Calculated properties

crystal	symmetry	functional	result
BaScTe$_{3}$	No. 12	r2SCAN+rVV10	Ba 5p electron count per atom (filled states) 6.0; DOS-weighted average of E − E$_{VBM}$ over occupied Ba 5p states -13.19 eV; Sc 3d electron count per atom (filled states) 1.7; DOS-weighted average of E − E$_{VBM}$ over occupied Sc 3d states -1.91 eV; Te 5s electron count per atom (filled states) 1.8; DOS-weighted average of E − E$_{VBM}$ over occupied Te 5s states -10.27 eV
YbRu2	P63/mmc	r2SCAN	Yb 5d electron count per atom (filled states) 2.0; normalized first moment of the occupied Yb 5d projected density of states about E$_{F}$ -2.45 eV; Yb 4f electron count per atom (filled states) 13.5; normalized first moment of the occupied Yb 4f projected density of states about E$_{F}$ -0.87 eV; Ru 4d electron count per atom (filled states) 7.2; normalized first moment of the occupied Ru 4d projected density of states about E$_{F}$ -2.54 eV
TiNiSi-type LaPdSn	-	r2SCAN	Sn 5s electron count per atom (filled states) 1.3; normalized first moment of the occupied Sn 5s projected density of states about E$_{F}$ -7.38 eV; Sn 5p electron count per atom (filled states) 2.8; normalized first moment of the occupied Sn 5p projected density of states about E$_{F}$ -2.13 eV
La$_{2}$Pt$_{4}$ZnSb$_{3}$	No. 115	r2SCAN	La 5d electron count per atom (filled states) 2.2; normalized first moment of the occupied La 5d projected density of states about E$_{F}$ -2.61 eV; La 4f electron count per atom (filled states) 0.2; normalized first moment of the occupied La 4f projected density of states about E$_{F}$ -1.96 eV; Pt 5d electron count per atom (filled states) 9.1; normalized first moment of the occupied Pt 5d projected density of states about E$_{F}$ -3.66 eV
LuNi$_{2}$Ge$_{2}$	No. 139	r2SCAN	Lu 5d electron count per atom (filled states) 2.2; normalized first moment of the occupied Lu 5d projected density of states about E$_{F}$ -3.18 eV; Lu 4f electron count per atom (filled states) 14; normalized first moment of the occupied Lu 4f projected density of states about E$_{F}$ -5.19 eV; Ni 3d electron count per atom (filled states) 8.9; normalized first moment of the occupied Ni 3d projected density of states about E$_{F}$ -2.17 eV
ScMg$_{2}$Ge	No. 123	r2SCAN	Sc 3d electron count per atom (filled states) 2.2; normalized first moment of the occupied Sc 3d projected density of states about E$_{F}$ -1.80 eV; Ge 4s electron count per atom (filled states) 1.6; normalized first moment of the occupied Ge 4s projected density of states about E$_{F}$ -8.87 eV; Ge 4p electron count per atom (filled states) 3.9; normalized first moment of the occupied Ge 4p projected density of states about E$_{F}$ -2.92 eV
CsLiGa$_{2}$H$_{8}$	No. 148	r2SCAN	H 1s electron count per atom (filled states) 1.2; DOS-weighted average of E − E$_{VBM}$ over occupied H 1s states -1.41 eV
La$_{4}$Ni$_{2}$N	No. 12	r2SCAN	N 2p electron count per atom (filled states) 3.9; normalized first moment of the occupied N 2p projected density of states about E$_{F}$ -3.00 eV
Ca$_{2}$Ru$_{2}$BP$_{2}$	No. 12	r2SCAN	Ru 4d electron count per atom (filled states) 7.5; normalized first moment of the occupied Ru 4d projected density of states about E$_{F}$ -3.31 eV; B 2p electron count per atom (filled states) 2.5; normalized first moment of the occupied B 2p projected density of states about E$_{F}$ -3.06 eV; P 3p electron count per atom (filled states) 3.9; normalized first moment of the occupied P 3p projected density of states about E$_{F}$ -4.04 eV
LaMn$_{3}$Sc$_{4}$O$_{12}$	No. 204	r2SCAN+U	La 5d electron count per atom (filled states) 1.1; DOS-weighted average of E − E$_{VBM}$ over occupied La 5d states -2.32 eV; La 4f electron count per atom (filled states) 0.2; DOS-weighted average of E − E$_{VBM}$ over occupied La 4f states -1.35 eV; Mn 3d electron count per atom (filled states) 4.9; DOS-weighted average of E − E$_{VBM}$ over occupied Mn 3d states -2.98 eV
K$_{5}$PaO$_{5}$	No. 12	r2SCAN	K 3p electron count per atom (filled states) 6.0; DOS-weighted average of E − E$_{VBM}$ over occupied K 3p states -12.73 eV; Pa 6d electron count per atom (filled states) 1.7; DOS-weighted average of E − E$_{VBM}$ over occupied Pa 6d states -1.94 eV; Pa 5f electron count per atom (filled states) 1.5; DOS-weighted average of E − E$_{VBM}$ over occupied Pa 5f states -0.94 eV
Ti$_{5}$AuAl$_{2}$	No. 139	r2SCAN	Ti 3d electron count per atom (filled states) 2.9; normalized first moment of the occupied Ti 3d projected density of states about E$_{F}$ -1.39 eV; Au 5d electron count per atom (filled states) 9.5; normalized first moment of the occupied Au 5d projected density of states about E$_{F}$ -5.31 eV; Al 3p electron count per atom (filled states) 2.5; normalized first moment of the occupied Al 3p projected density of states about E$_{F}$ -3.10 eV
Cs$_{2}$CuCdBr$_{6}$	No. 139	r2SCAN+U+rVV10	Br 4p electron count per atom (filled states) 5.6; DOS-weighted average of E − E$_{VBM}$ over occupied Br 4p states -1.59 eV
Ti15TaO32	P-4m2	r2SCAN+U	Ti 3d electron count per atom (filled states) 1.9; normalized first moment of the occupied Ti 3d projected density of states about E$_{F}$ -6.31 eV; Ta 5d electron count per atom (filled states) 2.3; normalized first moment of the occupied Ta 5d projected density of states about E$_{F}$ -7.24 eV; O 2p electron count per atom (filled states) 4.9; normalized first moment of the occupied O 2p projected density of states about E$_{F}$ -5.54 eV
Mg$_{2}$IrSn	No. 194	r2SCAN	Ir 5d electron count per atom (filled states) 8.5; normalized first moment of the occupied Ir 5d projected density of states about E$_{F}$ -2.51 eV; Sn 5s electron count per atom (filled states) 1.6; normalized first moment of the occupied Sn 5s projected density of states about E$_{F}$ -8.00 eV; Sn 5p electron count per atom (filled states) 3.4; normalized first moment of the occupied Sn 5p projected density of states about E$_{F}$ -3.30 eV
Y$_{5}$Zr	No. 8	r2SCAN	Y 4d electron count per atom (filled states) 2.1; normalized first moment of the occupied Y 4d projected density of states about E$_{F}$ -1.09 eV; Zr 4d electron count per atom (filled states) 3.0; normalized first moment of the occupied Zr 4d projected density of states about E$_{F}$ -1.01 eV